When trigonal ReTaS₃Te in P3m1, trigonal is calculated with PBE+D3(BJ), the ΔE_f is -0.52 eV atom⁻¹.
When cubic HfO2 in Fm-3m is calculated with DFT-PBE, the ΔE_f is -3.48 eV atom⁻¹. In the lab, HfO2 (phase not stated) shows a formation enthalpy of -1146 kJ/mol.
We ran SevenNet-0 (machine-learned potential) on rhombohedral NiRu in R3̄m, rhombohedral and found that its ΔE_f is 0.17 eV atom⁻¹.
When tetragonal AgLi₄F₅ in I4/mmm, tetragonal is calculated with vdW-DF-cx, the ΔE_f is -2.67 eV atom⁻¹.
When tetragonal Zr₅SiN₈ in I4̄, tetragonal is calculated with PET-MAD-S 1.6 (machine-learned potential), the ΔE_f is -1.56 eV atom⁻¹.
When trigonal Zr₂CN in P3m1, trigonal is calculated with PET-OMAD-S (machine-learned potential), the ΔE_f is -1.50 eV atom⁻¹.
We ran DFT-PBEsol on cubic gallium arsenide and found that its ΔE_f is -0.32 eV atom⁻¹. When GaAs (F-43m) is measured, the formation enthalpy is -17 kcal/mol, or -0.369 eV/atom (298 K).
We ran DFT-PBEsol on švenekite (calcium dihydrogen arsenate) (remark: doubtful: it includes the strain energy of another functional's geometry) and found that its ΔE_f is -1.49 eV atom⁻¹.